compound  system  theory  remark  isotropic ²⁰⁹Bi hyperfine coupling a [MHz]  axial ²⁰⁹Bi hyperfine coupling b (A∥ = a + 2b) [MHz]
c-silicon  Bi$_\text{Si}$–Zn$_\text{Si}$ complex, charge 0, spin 1/2, about Cs symmetry, nucleus: Bi with 3 Si at 2.61 to 2.63 Å and 1 Zn at 2.66 Å, part of the defect, 3.82 Å from the atom with the most spin  hybrid DFT (HSE06)  probably depends on the cell's size; rough, as it's sensitive to the k-mesh; the isotropic part lacks core polarization  -78.3  9.07